Rb2AgInI6 [P21/c, #14] was studied in r²SCAN+rVV10, where its E_form equals -1.0 eV per atom.

LiRhH [P4/mmm, #123] was studied in r²SCAN, where its E_form equals -0.2 eV per atom.

alpha-cuprous aluminum tetrachloride was studied in r²SCAN+D4, where its E_form equals -1.4 eV per atom.

Bi2TaO4F3 [Cm] was studied in r²SCAN+D4, where its E_form equals -2.5 eV per atom.

Within GGA-PBE, Ti2TaN3 [Immm, #71] is found to have an E_form of -1.5 eV per atom.

RbVWCl6 [P3m1, #156] was studied in r²SCAN+U, where its E_form equals -1.5 eV per atom.

CrIr2Pt [P3121, #152] was studied in r²SCAN, where its E_form equals -0.2 eV per atom.

MgTiNi2Sb2 [P-4m2, #115] was studied in GGA-PBE, where its E_form equals -0.6 eV per atom.

Within GGA-PBE, lutetium niobate (LuNbO4) [Cmcm, #63] is found to have an E_form of -3.0 eV per atom.

Within r²SCAN, LiTl2Br6 [P-1, #2] is found to have an E_form of -0.8 eV per atom.

LiScSi [P-62m, #189] was studied in r²SCAN, where its E_form equals -0.6 eV per atom.

Zr2Ni21B6 [Fm-3m] was studied in r²SCAN, where its E_form equals -0.4 eV per atom.

silica (SiO2) [I4/mcm, #140] was studied in r²SCAN0, where its E_form equals -2.6 eV per atom. In the lab, SiO2 (alpha quartz, P3121) shows a formation enthalpy of -910.7 kJ/mol (single crystal, 298.15 K).

Within r²SCAN, GdScS3 [Pnma, #62] is found to have an E_form of -2.3 eV per atom.

Within r²SCAN+rVV10, Rb2NaLuF6 [Fm-3m] is found to have an E_form of -3.6 eV per atom.

Within r²SCAN, K3FeO2 [P41212, #92] is found to have an E_form of -1.2 eV per atom.

Within r²SCAN+U, LiFeSi2O6 [P-4, #81] is found to have an E_form of -2.6 eV per atom.

Within r²SCAN+U, MgCr2O4 [Fd-3m] is found to have an E_form of -2.6 eV per atom. As measured, it has a formation enthalpy of -1783.6 kJ/mol, or -2.6408 eV/atom (picrochromite, 298.15 K).

Within r²SCAN+U, NaCrCl3 [C2221, #20] is found to have an E_form of -1.6 eV per atom.

Within r²SCAN, Mg(BF4)Br [C2/c, #15] is found to have an E_form of -2.9 eV per atom.

AcSiO2N [C2, #5] was studied in r²SCAN, where its E_form equals -2.7 eV per atom.

NiMnS2 [R3m, #160] was studied in r²SCAN, where its E_form equals -0.7 eV per atom.

Within GGA-PBE, Nd2O3 [P-3m1] (no spin) is found to have an E_form of -3.3 eV per atom. Experimentally, Nd2O3 (A-type (hexagonal), P-3m1) has a formation enthalpy of -1808 kJ/mol, or -3.7481 eV/atom (298.15 K, combustion calorimetry).

Within r²SCAN+U, NaCoF4 [P21/c] is found to have an E_form of -2.5 eV per atom.

Zr2V3Os [P63/mmc] was studied in r²SCAN, where its E_form equals -0.3 eV per atom.

Within r²SCAN, FeSbSe [Pmn21, #31] is found to have an E_form of -0.1 eV per atom.

C15 TaV2 was studied in GGA-PBE, where its E_form equals -0.1 eV per atom.

Within HSE, Ac3AgHfS7 [P63, #173] is found to have an E_form of -2.0 eV per atom.

Within r²SCAN+rVV10, copper(I) sulfate (Cu2SO4) [Fddd, #70] is found to have an E_form of -1.0 eV per atom. In experiments on it, the formation enthalpy is -1.113 eV/atom (298 K).

Bi2PoS2 [P21/c, #14] was studied in r²SCAN+rVV10, where its E_form equals -0.3 eV per atom.

trolleite (Al4(PO4)3(OH)3) was studied in r²SCAN, where its E_form equals -2.6 eV per atom.

Rb2LiVS4 [Fddd] was studied in GGA-PBE, where its E_form equals -1.2 eV per atom.